Computed values

Formula, Space group, Theory, N(E) within ~0.2 eV of EF [states/eV per atom]
Ti2MoGeSi5, #5, r²SCAN, 0.278